Calculated properties

PBE gives rutile magnesium fluoride (space group P42/mnm, tetragonal) (uniaxially strained by +2% along [001], zero transverse strain) an effective mass of electrons of 0.53 m_0.